Simulation summary

With HSE06 ΔSCF on r²SCAN geometries, we obtain for a native oxygen interstitial complexed with a native oxygen interstitial in α-aluminum(III) oxide (charge -2, atom: Al with 5 O at 1.79 to 1.88 Å, 1.8 Å from the defect) (remark: such values missed their lab check, which had only other elements) an Al 2p core-level shift (CLS) referenced to the ideal bulk crystal of -0.75 eV. With BEEF-vdW on rescaled rev-vdW-DF2 geometries, we obtain for outward diffusion of C at the Si-terminated tetragonal WSi2(112) surface (1.2 C atoms/nm², from its most stable site up to 2.15 Å deep to that on the surface) (remark: not checked against measurements; a lower route may have been missed) an overall electronic energy barrier (w/o ZPVE) of 0.39 eV. Calculations on the band of the Sb-H stretch of SbH2 bonded to Si (2 modes per cell) at the reacting site after the step SbH3(g) → SbH2* + H* (at two bonded surface atoms (bare Si and bare Si)) on Si(110) surface with all other sites capped by H (1.3 nm² per periodic cell) with DFT (PBEsol) (remark: not checked against measurements; the product may have lower forms; rough, from few k-points) yield an IR band intensity per simulation cell (sum over both field directions parallel to the surface) of 440 km/mol. Calculations on the second transition state in the aqueous cleavage of the Si-C bond of Si(OH)3-CH=CH2 (a cluster model of a low-k film, as made or after a plasma) by HF (3 further explicit waters, etchant at 1 mol/L, associative path; at this point: Si-C breaks and H transfer) with B3LYP-D4/C-PCM yield a Si(central)–C(leaving) bond length of 2.130 Å and an imaginary-mode frequency νi (magnitude) of 1176 cm^-1. With DFT (r2SCAN), we obtain for NiZr2As2 (space group P63/mmc) an a-axis length of 3.906 Å and a unit-cell edge length c of 13.251 Å. Calculations on the C interstitial near the SiO2/4H-SiC(11-20) interface (2.2 Å from interface 1 in the amorphous SiO2 layer, with 1 O and 1 Si nearest neighbors at charge +2 versus 1 O and 2 Si at charge -2) with hybrid DFT (HSE06) (remark: one site in one model; includes a wider rearrangement of the stack; this method missed its lab check) yield an Et − Ev (+1/0), 4H-SiC of 0.32 eV, an EC − ε(+1/0) of 4H-SiC of 2.81 eV, a thermodynamic transition level ε(+1/0) relative to the valence band maximum of amorphous SiO2 of 2.68 eV and a thermodynamic transition level (+1/0), energy below the conduction band minimum of amorphous SiO2 of 4.79 eV. With ωB97M-V//ωB97X-D3(BJ), we obtain for the gas-phase dissociative electron attachment e⁻ + ZnEt2(py) → ZnEt(py)⁻ (as loosely held pieces) + C2H5 (py: pyridine) (remark: not checked against measurements) a thermodynamic threshold energy at 0 K of 2.15 eV. Calculations on the etch step (*Ge)(*GeCl)(*Si)SiCl + Cl2(g) → (*Ge)(*Si)SiCl2 + *GeCl2 (Cl2 breaking the Si-Ge dimer bond) on Si0.5Ge0.5(100)-(2×1), with one Cl on each dimer atom (1.22 nm² slab cell) with rev-vdW-DF2//r²SCAN+rVV10 (remark: not checked against measurements; one random arrangement of the alloy) yield an adsorption energy before reaction (negative if bound) of -0.19 eV, an E(product) − E(separated reactants) of -1.58 eV and a best-site reaction energy, ΔEr, with the separated reactants as the zero of energy of -1.69 eV. With r²SCAN on PBEsol geometries, we obtain for amorphous Al5W (melt-quenched) (remark: a learned potential made the glass) a DOS at the Fermi level of 0.37 states/(eV atom) and an energy above the P6322 crystal of 0.221 eV/atom. With B2GP-PLYP-D3(BJ)//ωB97X-D3(BJ), we obtain for the gas-phase ion-pair formation e⁻ + Ru(allyl)(CO) → Ru(allyl)⁻ + CO⁺ + e⁻ (remark: not checked against measurements; a ground state's spin is unsure; lacks the spin-orbit correction) a thermodynamic threshold energy at 0 K of 16.00 eV. Calculations on an N atom (in C4H13HfN2O; bonded to 2 C and Hf; one of 2 alike) of the adsorbed product of the step O-Hf(C5H5)(NMe2)2* + H2O → O-Hf(NMe2)2(OH)* + CpH (earlier: HfCp(NMe2)3 binds at O-H and loses NMe2 as HNMe2) on (101) face of alpha-cristobalite SiO2 carrying 4.9 hydroxyls per square nanometre as single silanols (θ = 0.61 nm⁻²) with HSE06 ΔSCF on r²SCAN+rVV10 geometries (remark: not checked against measurements; the product may have lower forms) yield a XPS N 1s chemical shift referenced to N bonded to 2 C and one Hf in gaseous tris(dimethylamido)cyclopentadienylhafnium of 0.63 eV. Calculations on iron at the hafnium position in monoclinic hafnium(IV) oxide (space group P21/c) (spin-5/2 center with charge +1 and roughly C1 symmetry) with r²SCAN on HSE06 geometries yield a combined contribution of all iron atoms to the net spin magnetisation of 3.49 electrons, a combined contribution of all hafnium atoms to the net spin magnetisation of 0.00 electrons and a combined contribution of all oxygen atoms to the net spin magnetisation of 1.51 electrons. Calculations on the reaction Ru(tmm)(CO)3 → Ru(tmm)(CO)2* + CO* (Ru(tmm)(CO)3 = tricarbonyl(trimethylenemethane)ruthenium) at a full inhibitor layer of isopropanol (bound by iPrOH → C3H7O* + ½ H2; 3.8 per nm²), less one molecule per cell, on Ru (0001), bare (in-plane cell area 1.57 nm²) with optB88-vdW//r²SCAN+rVV10 (remark: not checked against measurements; an unconfirmed saddle; the inhibitors move aside, over an unknown barrier) yield an ETS − E(separated reactants) of -2.27 eV, an activation energy Ea referenced to the adsorbed state of 0.21 eV and a TS energy on the inhibited surface relative to that on the uninhibited surface, each at its best site of 0.88 eV. With PBEsol on r²SCAN geometries, we obtain for copper diffusion by exchange with a vacancy in titanium(III) nitride (space group Fm-3m) (on the N sublattice, in a pair with one N vacancy) (remark: not checked against measurements) an Eb(solute–vacancy), with Eb > 0 for attraction of 0.03 eV. Calculations on the aqueous reaction H2O2 + Al(OH)2(OAlF2(H2O))(H2O) → AlF2(OOH)(H2O) + Al(OH)3(H2O) (undissociated molecules at 1 mol/L in pure water, no explicit solvent) with PBE0-D3(BJ)/SMD//B3LYP-D4 (remark: checked against only a few measurements) yield a free-energy change ΔG from reactants to products at 25 °C of 62.4 kJ/mol. With DFT (r2SCAN), we obtain for an oxygen divacancy in disilicon dinitride oxide (space group Cmc21) (q = -2) (remark: the vacancy's electrons may be shared out unevenly) a q_Bader(Si) for one atom 3.9 Å from the defect center of 3.12 e and a q_Bader(O) for one atom 3.9 Å from the defect center of -1.64 e. With TASK, we obtain for interstitial hydrogen near the interface of a pseudomorphic Si0.5Ge0.5 layer on Si(001) (interface 1, 4.1 Å deep in Si, 2 bonded Si neighbours when charged +1, 1 when charged -1) (remark: one site in one model; the same calculation in HSE06 missed its lab check) an effective U for charge state 0 of -0.15 eV. Calculations on C54-titanium disilicide ((111)-oriented top face, current lying in the (111) plane and normal to [1-10], single-crystalline, specularity p = 0, setting with a < b < c) with r²SCAN + a Boltzmann size-effect model (remark: not checked against measurements; its bulk resistivity comes from a calculation that missed its lab check) yield a resistivity of a 5 nm wide square wire at 295 K of 36.0 μΩ·cm, a resistivity of a 10 nm wide square wire at 295 K of 23.6 μΩ·cm and a resistivity of a 20 nm wide square wire at 295 K of 17.4 μΩ·cm. Calculations on an isolated pair of neutral Al and As atoms (lowest electronic state found, head-on collision, by centre-of-mass energy) with scalar-relativistic LDA (remark: not checked against measurements) yield a r_min(E = 1000 eV) of 0.473 Å and a r_min(E = 3000 eV) of 0.3136 Å. Calculations on a lone Ni ad-atom directly on GaN(10-10), with no layer in between with r²SCAN+rVV10 (remark: this method missed its lab check on barriers; assumes that the spin changes freely along the path; functionals disagree on its spin) yield an Ea for hopping along the second-fastest diffusion direction of 1.362 eV. With DFT (r2SCAN), we obtain for an O atom (bonded to 3 Ga; 2.89 Å from the defect) at interstitial H (charge -1; as H on metal; nearest metals Ga at 1.7 Å, Ga at 1.8 Å, Ga at 2.6 Å, Ga at 3.2 Å and Ga at 3.4 Å) in amorphous Ga2O3 (remark: such values missed their lab check; a learned potential made the glass; usually not the lowest form at this charge) an electric quadrupole coupling constant C_Q of the O-17 nucleus of 5.31 MHz and an electric field gradient asymmetry parameter of 0.35. Calculations on GaPtLu (space group Pnma) (r2SCAN-optimized geometry with lattice parameters b < a < c) with LAK yield a ballistic-limit conductance per cross-sectional area, current crossing the (111) plane of 0.540 ×10¹⁵ S/m². With hybrid DFT (HSE06), we obtain for oxygen at the nitrogen position complexed with a silicon-on-nitrogen antisite in beta-trisilicon tetranitride (most stable geometry for each charge state) (remark: the supercell may bias an open shell's anisotropy; a charge isn't stable at this strain; not checked against measurements) an E_form(ε_biax = +2%) − E_form(ε_biax = 0), (001) plane, q = -1, EF = EV of -371 meV. Calculations on Al(CH3)3 adsorbed on Al/Ni-terminated NiAl(110) precovered with 1.2 iPr-amd per nm² (1.64 nm² cell, iPr-amd: N,N'-diisopropylacetamidinate) with RPBE//rev-vdW-DF2 (remark: the same calculation in rev-vdW-DF2 missed its lab check on clean surfaces) yield an E_ads (negative if bound) of 1.22 eV.